First-principles data

When Na3Mn2PuS6 (C2/m) is calculated with r2SCAN, the worst-axis resistivity scaling figure of merit ρ0 × λ is 287 ×10⁻¹⁶ Ω m² and the current spin polarization is 100 %.